Calculated properties

1. gaseous Ru(mmp)3, mmp: 1-methoxy-2-methyl-2-propoxo: ωB97M-V//PBE0-D3(BJ) energy of the quartet relative to the doublet 56.9 kJ/mol